DFT results

At the r²SCAN level, cubic GeAs₄S₈ in #216 (remark: signs depend on the cell's orientation) shows an electronic contribution to the electro-optic coefficient r41 of 0.70 pm/V.

According to r²SCAN, rhombohedral calcium zirconate in #161 (remark: signs depend on the cell's orientation) has an electronic contribution to the electro-optic coefficient r33 of 1.51 pm/V, an electronic contribution to the electro-optic coefficient r51 of 0.03 pm/V, an electronic contribution to the electro-optic coefficient r13 of 0.03 pm/V and an electronic contribution to the electro-optic coefficient r22 of -0.38 pm/V.